{"formula": "aluminium arsenide (AlAs)", "sg": "P42/mnm, tetragonal", "experiment": "AlAs (cubic, F-43m): band gap 2.16 eV (indirect)", "xc": "r2SCAN+rVV10", "computed energy band gap [eV]": 1.76}
{"formula": "MgRuGa2 intermetallic", "sg": "P21/c, monoclinic", "xc": "HSE", "computed energy band gap [eV]": 0.00}
{"formula": "Ti6AlC4 (titanium aluminum carbide)", "sg": "Cmcm, orthorhombic", "xc": "HSE", "computed energy band gap [eV]": 0.00}
{"formula": "TiO", "sg": "Pm-3m", "xc": "HSE", "computed energy band gap [eV]": 0.00}
{"formula": "LiBiS2 (lithium bismuth sulfide)", "sg": "Fd-3m, cubic", "xc": "DD-RSH-CAM with spin-orbit coupling", "computed energy band gap [eV]": 1.92}
{"formula": "Be2GeSiP4", "sg": "I-4, tetragonal", "xc": "G0W0 with spin-orbit coupling", "computed energy band gap [eV]": 1.78}
{"formula": "LiSr3CdAsS3", "sg": "R3m, rhombohedral", "xc": "an optimally tuned hybrid with spin-orbit coupling", "computed energy band gap [eV]": 2.19}
{"formula": "Al4Si3O12", "sg": "I222, orthorhombic", "xc": "r2SCANh", "computed energy band gap [eV]": 7.05}
{"formula": "Zr7Sn15TaMoO48", "sg": "P1, triclinic", "xc": "r²SCAN", "computed energy band gap [eV]": 1.33}
{"formula": "CaSi2O5", "sg": "P-1, triclinic", "xc": "HSE", "computed energy band gap [eV]": 6.94}
{"formula": "Mg2S2Cl3", "sg": "P-1, triclinic", "xc": "an optimally tuned hybrid", "computed energy band gap [eV]": 5.02}
{"formula": "La2S3", "sg": "Pnma", "experiment": "La2S3 (phase not stated): band gap 2.91 eV", "xc": "HSE", "computed energy band gap [eV]": 1.76}
{"formula": "Ra8SnO6 (radium tin oxide)", "sg": "I4/mmm, tetragonal", "xc": "r²SCAN", "computed energy band gap [eV]": 0.17}
{"formula": "behierite (tantalum orthoborate)", "xc": "G0W0 with spin-orbit coupling", "computed energy band gap [eV]": 5.63}
{"formula": "LiSbN2", "sg": "I41/amd, tetragonal", "xc": "HSE", "computed energy band gap [eV]": 1.98}
{"formula": "ordered Mg0.2Hg0.8Te", "sg": "I-4m2, tetragonal", "xc": "HSE", "computed energy band gap [eV]": 0.49}
{"formula": "BaMn2Bi2", "sg": "P-3m1", "xc": "HSE", "computed energy band gap [eV]": 0.78}
{"formula": "K2ZnSi (potassium zinc silicide)", "sg": "Cmcm, orthorhombic", "xc": "r²SCAN", "computed energy band gap [eV]": 0.54}
{"formula": "Cs2Li3WAs3Se", "sg": "P21/c, monoclinic", "xc": "r²SCAN", "computed energy band gap [eV]": 0.95}
{"formula": "Mg3Si8O19", "sg": "C2/c, monoclinic", "xc": "r²SCAN", "computed energy band gap [eV]": 5.52}
{"formula": "Bi25VO40 (bismuth vanadium oxide)", "sg": "C2, monoclinic", "xc": "r²SCAN", "computed energy band gap [eV]": 2.35}
{"formula": "Zr5MoN6 (zirconium molybdenum nitride)", "sg": "C2/m, monoclinic", "xc": "r²SCAN", "computed energy band gap [eV]": 0.00}
{"formula": "WO2F2", "sg": "Cmcm", "xc": "r2SCAN+rVV10", "computed energy band gap [eV]": 3.24}
{"formula": "YbSiN2", "sg": "I-42d, tetragonal", "xc": "HSE", "computed energy band gap [eV]": 3.10}
{"formula": "LiScNiSn", "sg": "F-43m", "xc": "r²SCAN", "computed energy band gap [eV]": 0.54}
{"formula": "Ca3Cd2O5 (calcium cadmium oxide)", "sg": "Immm, orthorhombic", "xc": "r2SCAN+rVV10", "computed energy band gap [eV]": 2.48}
{"formula": "KNaTiO2(O2)", "sg": "C2/c, monoclinic", "xc": "HSE", "computed energy band gap [eV]": 4.51}
{"formula": "InNHF", "sg": "P21, monoclinic", "case": "start: r²SCAN", "xc": "GW (G₀W₀@r2SCAN)", "computed energy band gap [eV]": 3.55}
{"formula": "SbPO4", "sg": "P21/m", "xc": "HSE", "computed energy band gap [eV]": 5.56}
{"formula": "CuUVO6 (copper uranium vanadium oxide)", "sg": "P21/c, monoclinic", "xc": "r²SCAN", "computed energy band gap [eV]": 0.90}
{"formula": "CdNi2O4 (cadmium nickel oxide)", "sg": "I41/amd, tetragonal", "xc": "HSE", "computed energy band gap [eV]": 2.01}
{"formula": "barium digermanide (BaGe2)", "sg": "P4332, cubic", "experiment": "BaGe2 (orthorhombic, Pnma): band gap 1.0 eV", "xc": "HSE", "computed energy band gap [eV]": 0.46}